Simulation summary

compound & case & method & remark & thermochemical threshold E$_{th}$(0 K) [eV] \\
\hline
the gas-phase dissociative ionization e⁻ + InMe(OtBu) → InMe⁺ + OtBu + 2 e⁻ & - & B2GP-PLYP-D3(BJ)//ωB97X-D3(BJ) & not checked against measurements & 9.33 \\
the gas-phase dissociative electron attachment e⁻ + CH2FCH=CH2 → CH2FCHCH⁻ + H & parent molecule: 3-fluoropropene & PBE0-D3(BJ)//ωB97X-D3(BJ) & not checked against measurements & 3.56 \\